DFT results

Calculations on Ca2Y2CSb2 (P-6m2) (on the lattice of Ca2Y2CAs2) with DFT-PBE (remark: doubtful) yield a density of states within about 0.2 eV of the Fermi level of 0.119 states/eV per atom.
With rev-vdW-DF2, we obtain for rocksalt lanthanum monoselenide (at 3 GPa) a density of states within about 0.2 eV of the Fermi level of 0.510 states/eV per atom and a mean Fermi velocity of 8.300 10⁵ m/s.
With DFT-PBE, we obtain for rocksalt niobium monocarbide (Fm-3m) a density of states within about 0.2 eV of the Fermi level of 0.372 states/eV per atom, a mean Fermi velocity of 8.016 10⁵ m/s, a shear modulus (Hill average) of 209.5 GPa, a Young's modulus (Hill average) of 510.5 GPa, an elastic constant C11 of 665.3 GPa and an elastic constant C12 of 120.0 GPa. In experiments on NbC (Fm-3m), the shear modulus is 167 GPa (average shear modulus), the Young's modulus is 580 GPa, the C11 is 620 GPa (rock salt, single crystal) and the C12 is 200 GPa (rock salt, single crystal).
Calculations on trigonal Pt3 S4 Se2 (P-3m1) with rSCAN (remark: doubtful) yield a density of states within about 0.2 eV of the Fermi level of 0.117 states/eV per atom.